Simulation summary

film of Immm CsS(011) on F-43m ZnSe(110) by r2SCAN+rVV10 with HSE06 band edges → valence offset (film less substrate) 0.761 eV, conduction offset (film less substrate) 1.12 eV
Cmcm BaZnOS(010) on F-43m InP(110), fit 2 by r2SCAN+rVV10 with HSE06 band edges → valence offset (film less substrate) -1.38 eV, conduction offset (film less substrate) 0.615 eV
P-4m2 AlGaAs2(001) [zincblende (100)] on P4/nmm BiOF(001) by r2SCAN+rVV10 with HSE06 band edges → valence offset (film less substrate) 3.23 eV, conduction offset (film less substrate) 0.778 eV
film of P4_2/mnm MgF2(100) on R-3m AgScO2(01-12) by r2SCAN+rVV10 with HSE06 band edges → valence offset (film less substrate) -4.57 eV, conduction offset (film less substrate) 1.54 eV
film of Fm-3m BaO(100) on Fm-3m Mg2Ge(111) by r2SCAN+rVV10 with HSE06 band edges → valence offset (film less substrate) -3.04 eV, conduction offset (film less substrate) -0.230 eV
film of R-3c AlF3(10-14) on Pm-3m SrTiO3(110) by r2SCAN+rVV10 with HSE06 band edges → valence offset (film less substrate) -2.98 eV, conduction offset (film less substrate) 4.43 eV
film of I-42m Cu2CdSiTe4(001) on R-3m NaRhO2(10-14) by r2SCAN+rVV10 with HSE06 band edges → valence offset (film less substrate) 0.811 eV, conduction offset (film less substrate) -1.30 eV
film of Cmc2_1 Mg2PN3(100) on P6_3mc BeO(0001)A by r2SCAN+rVV10 with HSE06 band edges → valence offset (film less substrate) 3.25 eV, conduction offset (film less substrate) -1.19 eV
film of R-3m NaInS2(10-11) on Pnnm InS(010) by r2SCAN+rVV10 with HSE06 band edges → valence offset (film less substrate) -0.651 eV, conduction offset (film less substrate) 0.266 eV
film of F-43m GaN(110) on Fd-3m Ge(110) by r2SCAN+rVV10 with HSE06 band edges → valence offset (film less substrate) -2.43 eV, conduction offset (film less substrate) -0.0988 eV
film of I4_1/a HfGeO4(001) on Fm-3m KCl(100) by r2SCAN+rVV10 with HSE06 band edges → valence offset (film less substrate) -0.917 eV, conduction offset (film less substrate) -1.27 eV
film of Pnma AlO2H(100) on Pm-3m BaSnO3(100) by r2SCAN+rVV10 with HSE06 band edges → valence offset (film less substrate) -0.587 eV, conduction offset (film less substrate) 4.68 eV